First-principles data

We ran DFT (PBE) on the H–Si(NH)–O–Si–H dimer under −1% strain and found that its combined strain and steric hindrance energy is 1.11 eV per dimer.
We ran DFT (PBE) on the F-Si-O-Si(CH₂)(O)-NH₂ dimer structure at an applied strain of +0.5% and found that its combined strain and steric hindrance energy is 1.14 eV per dimer and its IE is 4.22 eV.
When the +1%-strained surface with H-Si-S-Si-CH₃ dimer units is calculated with DFT (PBE), the combined strain and steric hindrance energy is 0.34 eV per dimer and the IE is 4.65 eV.
We ran DFT (PBE) on the H₃C–Si–NH–Si–H dimer under +0.5% strain and found that its combined strain and steric hindrance energy is 0.30 eV per dimer and its IE is 3.61 eV.